{"compound": "step H2O* + F* → HF* + OH* on Mo(321) with a preadsorbed F coverage of 10.8 nm⁻²", "system": "periodic surface cell of 1.11 square nanometres", "method": "optB88-vdW//rev-vdW-DF2", "remark": "the same calculation in rev-vdW-DF2 missed its lab check on clean surfaces' barriers", "activation energy Ea (reference: reactants adsorbed separately) [eV]": 0.31, "reverse activation barrier from the separately adsorbed products [eV]": 0.38}
{"compound": "reaction CH2C* + O* → CHC* + OH* on the Rh(100) surface", "method": "r2SCAN+rVV10//rev-vdW-DF2", "remark": "the same calculation in rev-vdW-DF2 missed its lab check", "activation energy Ea (reference: reactants adsorbed separately) [eV]": 0.95}
{"compound": "RuF5* + AlH2* → RuF4* + AlH2F* step on the (110) surface of RuAl with mixed Al/Ru termination", "method": "RPBE//rev-vdW-DF2", "remark": "the saddle has no imaginary mode on a rigid slab; a lower minimum lies just before the saddle; the top lies below the separated reactants or products", "activation energy Ea (reference: reactants adsorbed separately) [eV]": -0.10}
{"compound": "reaction Ir(MeCp)(cod)* + O* → Ir(cyclo[C(CH2)CHCHCHCH])(cod)* + OH* on Ir(211) precovered with 7.7 O per nm²", "system": "1.82 nm² cell, cod: 1,5-cyclooctadiene", "method": "rev-vdW-DF2", "remark": "this method missed its lab check on clean surfaces' barriers; an adsorbed state may be short-lived", "activation energy Ea (reference: reactants adsorbed separately) [eV]": 1.17}